First-principles data

Task: estimate the rev-vdW-DF2 result for the reaction CCHCHCHC(C)CHC* + O* → CCHC(C)CHCCHC* + OH* on Ru(10-11).
Answer: d(C–H) at the transition state for the bond being cleaved 1.43 Å, dTS(H-O), forming bond 1.38 Å, magnitude of the TS imaginary frequency with the slab atoms held fixed 1575 cm⁻¹, net Bader charge of the adsorbate at the transition state -2.47 e and ΔZPE‡ (forward) -0.17 eV